triclinic MnGa2TeSe3 (No. 1) by r2SCAN+rVV10 and PBEsol+U (remark: signs depend on the cell's orientation) → piezoelectric coefficient e31 -0.01 C/m², piezoelectric coefficient e32 -0.03 C/m², piezoelectric coefficient e33 0.02 C/m², piezoelectric coefficient e34 0.00 C/m², piezoelectric coefficient e35 0.04 C/m², piezoelectric coefficient e36 -0.11 C/m²
SrPtSi3 (I4mm) by DFT (r2SCAN) → ħΩ_p 4.8 eV, ⟨v_F²⟩^(1/2) 0.74 ×10⁶ m/s, Fermi-level density of states g(EF) summed over spin 0.30 per eV per atom, electron–phonon mass-enhancement parameter λ 0.51, transport electron-phonon coupling constant 0.49, λtr-weighted median phonon energy 23 meV